{"formula": "LaCrCo8Si4", "sg": "I4/mcm", "xc": "DFT-r2SCAN", "calculated density [g/cm^3]": 7.35, "formation energy ΔE_cp relative to the most competing phases [meV per atom]": 63, "cohesive energy [eV atom⁻¹]": 4.90, "density of states at the Fermi energy [per eV per atom]": 0.36}
{"formula": "monoclinic Mo₂Te₃", "sg": "C2/c", "xc": "r²SCAN+rVV10", "calculated density [g/cm^3]": 7.17, "formation energy ΔE_cp relative to the most competing phases [meV per atom]": 43, "cohesive energy [eV atom⁻¹]": 4.16, "density of states at the Fermi energy [per eV per atom]": 0.37}
{"formula": "monoclinic Fe₂SeS₂", "sg": "C2/m", "xc": "r²SCAN+rVV10", "calculated density [g/cm^3]": 4.40, "formation energy ΔE_cp relative to the most competing phases [meV per atom]": 89, "cohesive energy [eV atom⁻¹]": 4.15, "density of states at the Fermi energy [per eV per atom]": 0.06}
{"formula": "orthorhombic RuPdYO₅", "sg": "Pnma", "xc": "DFT-r2SCAN", "magnetic moment [μB per atom]": 0.00}
{"formula": "LaYIrO5", "sg": "C2/m", "xc": "DFT-r2SCAN", "calculated energy band gap [eV]": 0.00}
{"formula": "HfTiMn4", "sg": "R3m", "case": "(20-25) surface", "xc": "DFT-r2SCAN", "surface formation energy [J/m²]": 2.27}
{"formula": "hexagonal BaNaP", "sg": "P6₃/mmc", "xc": "DFT-r2SCAN", "incompressibility [GPa]": 35}
{"formula": "hexagonal Ni₂SeS", "sg": "P6̄m2", "xc": "r²SCAN+rVV10", "magnetic moment [μB per atom]": 0.00}
{"formula": "cubic perovskite sodium antimonate", "xc": "DD-RSH-CAM with spin-orbit coupling", "calculated energy band gap [eV]": 2.94, "experiment": "NaSbO3 (ilmenite, R-3): band gap 3.6 eV"}
{"formula": "triclinic Be₃Zn₃Se₄S₂", "sg": "P1", "xc": "DFT-r2SCAN", "calculated density [g/cm^3]": 4.45, "formation energy ΔE_cp relative to the most competing phases [meV per atom]": 47, "cohesive energy [eV atom⁻¹]": 3.59}
{"formula": "hexagonal SnSc₂B₂", "sg": "P6̄m2", "case": "spin-restricted", "xc": "DFT-r2SCAN", "calculated density [g/cm^3]": 5.10, "cohesive energy [eV atom⁻¹]": 5.49, "density of states at the Fermi energy [per eV per atom]": 0.607}
{"formula": "hexagonal Mo₃Si₄N₉", "sg": "P6̄m2", "xc": "DFT-r2SCAN", "magnetic moment [μB per atom]": 0.00}